HSE06 run on Cs3KSe2 (P-4m2), on the lattice of Cs3KS2 finished: calculated band gap = 2.72 eV
HSE06 run on Mg2GeO4 (Fddd, No. 70) finished: calculated smallest direct gap = 5.015 eV [experiment: Mg2GeO4 (spinel, Fd-3m): optical gap 5.1 eV (film, spectroscopic ellipsometry)]